Computed values

Compound & System & Functional & Remark & Result \\
\hline
bare Cu(111) & reaction MoCl5 → MoCl4* + Cl* at a full inhibitor layer of butylphosphonic acid (bound by BuPO3H2 → PC4H10O3* + ½ H2; 5.4 per nm²), 1.48 nm² cell & r2SCAN+rVV10 & not checked against measurements; a higher saddle may lie on the way; a lower path may exist; from a constrained structure, not a true saddle; the inhibitors move aside, over an unknown barrier; the top may be a constrained point on the way into the layer & TS energy relative to separated reactants 1.82 eV; transition-state energy difference between the inhibited and uninhibited surfaces (inhibited − uninhibited, each at its best site) 5.40 eV \\
amorphous SiO2 with 4.1 OH per nm² & surface O atom (bonded to Si, and to Si of the adsorbate; 0.3 Å below the adsorbate-free surface's top heavy atom; one of 2 alike) beside the adsorbed product of the step O-H* + O-Si(nPr)(OMe)2* → (O)2Si(nPr)(OMe)* + MeOH (earlier: Si(nPr)(OMe)3 binds at O-H and loses OMe as MeOH), coverage 0.69 per nm² & r2SCAN+rVV10 & one small patch, and a learned potential made the glass; the surface is metastable, as it has a lower form; the product may have lower forms & bond length d(O-Si) 1.62 Å; d(O–Si_ads) 1.63 Å \\
Sr-doped polar orthorhombic ZrO$_{2}$ (Pca2₁) with Sr on 3.12% of cation sites and charge-compensating vacancies on 1.56% of O sites & (111) growth plane, +1% biaxial strain, disorder represented by a single quasi-random Zr$_{31}$SrO$_{63}$ supercell & r2SCAN+rVV10 & not checked against measurements & ⟨ε^S⟩, static relative permittivity 26.2; ε$_{zz}$^S (static, z along the film normal) 26.0; average high-frequency dielectric constant ε$_{∞}$ 4.99; ε$_{a}$ at fixed strain (static, long axis) 22.2; strain-clamped static dielectric constant ε$_{bb}$ 27.6; κ along the polar axis c (static, fixed strain) 28.9 \\
*CH$_{3}$CH(CH)NCHCNC(CH$_{2}$)CH$_{2}$ → *CH$_{3}$CH(C)NCHCNC(CH$_{2}$)CH$_{2}$ + *H over Ni(111) & - & harmonic transition-state theory on rev-vdW-DF2 & this method missed its lab check on barriers & log10 k$_{f}$(200 °C) in s⁻¹ 8.1; log10 k$_{f}$(300 °C) in s⁻¹ 9.0; log10 k$_{f}$(400 °C) in s⁻¹ 9.6; log10 of the reverse reaction rate per site in s⁻¹ at unit coverages and 300 °C 7.2 \\